## a-SiCN:H (39 at.% H, Si36N22C28H54), reaction Si-C + H2O → Si-OH + H-C of one molecule with one Si-C bond, one representative site, still adsorbate-free, r(Si–C) = 1.9 Å, first shell of attacked Si: 1 N + 3 C, of leaving C: 1 H + 3 Si, at 104°, 110° and 121° from the C–Si bond
r2SCAN+rVV10 results
remark: the glass is a bond-switching model
Bader charge on the attacked Si atom: 2.82 e
leaving C Bader charge: -2.09 e

## hydrogenated a-SiC containing 42 atom % H (Si40C44H60 supercell), reaction Si-H + HF → Si-F + H2 of one molecule with one Si-H bond, at one 1.49 Å bond picked for a low transition state, with the attacked Si bonded to H at 1.49, C at 1.85, C at 1.93 and C at 1.97 Å, and the leaving H to 1 Si, before the molecule comes
r2SCAN+rVV10 results
remark: the glass is a bond-switching model
Bader charge on the attacked Si atom: 2.66 e
leaving H Bader charge: -0.67 e

## porous low-k organosilicate glass (SiCOH) with two methyl groups per three Si atoms (simulated as Si27C18O45H54), reaction Si-O + HF → Si-F + H-O of one molecule with one Si-O bond, at one 1.63 Å bond picked as typical, with the attacked Si bonded to 3 O and 1 C, and the leaving O to 2 Si at an angle of 133° to the bond, before the molecule comes
r2SCAN+rVV10 results
remark: the glass is a bond-switching model
Bader charge on the attacked Si atom: 3.15 e
leaving O Bader charge: -1.64 e

## organosilicate glass (SiCOH) with one methyl group to three Si (modelled as Si30C10O55H30), reaction Si-O + HF → Si-F + H-O of one molecule with one Si-O bond, at one 1.6 Å bond picked as typical, with the attacked Si bonded to 4 O, and the leaving O to 2 Si at an angle of 164° to the bond, with the molecule beside it, before it reacts
r2SCAN+rVV10 results
remark: the glass is a bond-switching model
Bader charge on the attacked Si atom: 3.28 e
leaving O Bader charge: -1.64 e
partial charge (Bader) on the molecule's F: -0.81 e
net Bader charge on the transferring H: 0.76 e

## non-crystalline Si2N2O, reaction Si-O + NH3 → Si-NH2 + H-O of one molecule with one Si-O bond, reactant complex, for one Si–O bond (1.63 Å, Si–O–Si angle 122°) chosen for a low-lying TS, with 3 O and 1 N around the attacked Si and 2 Si around the leaving O
r2SCAN+rVV10 results
remark: a learned potential made the glass
Bader charge on the attacked Si atom: 3.20 e
leaving O Bader charge: -1.63 e
partial charge (Bader) on the molecule's N: -1.42 e
net Bader charge on the transferring H: 0.47 e

## amorphous SiOC (9 at.% C, no H, modeled as Si42C10O64), reaction Si-O + H2 → Si-H + H-O of one molecule with one Si-O bond, in the activated complex for reaction at Si in 4-fold O coordination, cleaving a typical 1.63 Å bond to O that links 2 Si at an angle of 134°
r2SCAN+rVV10 results
remark: the glass is a bond-switching model
Bader charge on the attacked Si atom: 3.20 e
leaving O Bader charge: -1.56 e
net Bader charge on the reacting molecule's attacking H: -0.61 e
net Bader charge on the transferring H: 0.59 e

## organosilicate glass (SiCOH) with CH3/Si = 1 (Si22C22O33H66 model), reaction Si-O + H2 → Si-H + H-O of one molecule with one Si-O bond, at one 1.63 Å bond picked as typical, with the attacked Si bonded to 3 O and 1 C, and the leaving O to 2 Si at an angle of 148° to the bond, before the molecule comes
r2SCAN+rVV10 results
remark: the glass is a bond-switching model
Bader charge on the attacked Si atom: 3.15 e
leaving O Bader charge: -1.65 e

## non-crystalline SiO2, reaction Si-O + H2 → Si-H + H-O of one molecule with one Si-O bond, at one 1.64 Å bond picked for a low product, with the attacked Si bonded to 4 O, and the leaving O to 2 Si at an angle of 157° to the bond, with the molecule beside it, before it reacts
r2SCAN+rVV10 results
remark: a learned potential made the glass
Bader charge on the attacked Si atom: 3.26 e
leaving O Bader charge: -1.64 e
net Bader charge on the reacting molecule's attacking H: -0.01 e
net Bader charge on the transferring H: 0.01 e